DFT results

We ran r2SCAN meta-GGA on Sc₃RuIr₂Al₃ [#189] (-2.4% [0001] uniaxial strain) and found that its V/N is 16.5 Å³ per atom.

When Fe₂PdAl₂B₂ [#65] (-1.6% (001) biaxial strain) is calculated with PET-OMat-S (machine-learned potential), the V/N is 10.4 Å³ per atom.

We ran r2SCAN meta-GGA on beta-RbCrCl₃ and found that its V/N is 26.9 Å³ per atom.

We ran rev-vdW-DF2 on Sn₅SSe₅Te₄ [#156] (-1% (0001) biaxial strain) and found that its V/N is 27.8 Å³ per atom.

We ran PET-OMat-S (machine-learned potential) on SrRu₂SiP [#107] and found that its V/N is 18.2 Å³ per atom.

When Ga7N5P2 [I-4m2] is calculated with PET-OMAD-S (machine-learned potential), the V/N is 13.5 Å³ per atom.

We ran HSE06 hybrid DFT on BeMg₆Te₇ [#146] and found that its V/N is 31.8 Å³ per atom.

When SbGaO₃ [#160] is calculated with HSE06 hybrid DFT, the V/N is 12.7 Å³ per atom.

We ran GGA-PBEsol on tetracobalt nitride [#221] (P = 8 GPa) and found that its V/N is 9.6 Å³ per atom.

We ran GGA-PBEsol on MgPdAu₆ [#139] (-2.4% (001) biaxial strain) and found that its V/N is 16.4 Å³ per atom.

We ran SevenNet-l3i5+D3(BJ) (machine-learned potential) on Sn3HfO8 [C222] and found that its V/N is 14.0 Å³ per atom.

We ran HSE06+D3 on Ga2TeS [P3m1] (P3m1 order with 17% unlike pairs) and found that its V/N is 26.3 Å³ per atom.